{"compound": "Mo(110), with half a layer of O in threefold hollows (2×1)", "system": "C atom (in C11H13Hf; bonded to H, 2 C and Hf; one of 10 alike) of reacted HfCp2Me2 (split into C11H13Hf (on O) and CH3 (on Mo)), coverage 0.89 per nm²", "method": "r²SCAN ΔSCF on r²SCAN+rVV10 geometries", "remark": "not checked against measurements; other products may be lower", "core-level C 1s binding-energy shift (relative to C bonded to H, 2 C and Hf in gaseous HfCp2Me2, after adding the adsorbate-free surface's work function) [eV]": -0.45, "initial-state part of the C 1s shift (relative to C bonded to H, 2 C and Hf in gaseous HfCp2Me2, after adding the adsorbate-free surface's work function) [eV]": 1.22, "final-state (screening) part of the C 1s shift (relative to C bonded to H, 2 C and Hf in gaseous HfCp2Me2, after adding the adsorbate-free surface's work function) [eV]": -1.67}
{"compound": "α-cristobalite SiO₂(101) slab with single (Q3) silanols at a coverage of 4.9 nm⁻²", "system": "C atom (in C7H10HfN; bonded to 2 H, N and Hf) of the adsorbed product of the step O-Hf(C5H5)(NMe2)2* → O-Hf(C5H5)(NMeCH2)* + HNMe2 (earlier: HfCp(NMe2)3 binds at O-H and loses NMe2 as HNMe2), adsorption density 0.61 nm⁻²", "method": "HSE06 ΔSCF on r²SCAN+rVV10 geometries", "remark": "not checked against measurements; the product may have lower forms", "core-level C 1s binding-energy shift (relative to C bonded to 3 H and N in gaseous HfCp(NMe2)3) [eV]": -1.94}
{"compound": "hydroxylated α-Al2O3(0001), with 15.3 bridging OH per nm²", "system": "C atom (in C6H15O3Si; bonded to 3 H and C; one of 3 alike) of the adsorbed product of the step O-H* + Si(OEt)4 → O-Si(OEt)3* + EtOH, coverage 0.73 per nm²", "method": "HSE06 ΔSCF on r²SCAN+rVV10 geometries", "remark": "not checked against measurements; the product may have lower forms", "core-level C 1s binding-energy shift (relative to C bonded to 3 H and C in gaseous Si(OEt)4) [eV]": -0.55}
{"compound": "(2×2)-O/Ru(0001) (0.25 ML, hcp hollow)", "system": "C atom (in C2H6N; bonded to 3 H and N; C-N 1.47 Å) of the adsorbed product of the step SiMe3(NMe2) → SiMe3* + NMe2*, adsorption density 0.99 nm⁻²", "method": "r²SCAN ΔSCF on r²SCAN+rVV10 geometries", "remark": "not checked against measurements; the product may have lower forms", "core-level C 1s binding-energy shift (relative to C bonded to 3 H and N in gaseous SiMe3(NMe2), after adding the adsorbate-free surface's work function) [eV]": -0.80, "initial-state part of the C 1s shift (relative to C bonded to 3 H and N in gaseous SiMe3(NMe2), after adding the adsorbate-free surface's work function) [eV]": 1.54, "final-state (screening) part of the C 1s shift (relative to C bonded to 3 H and N in gaseous SiMe3(NMe2), after adding the adsorbate-free surface's work function) [eV]": -2.34}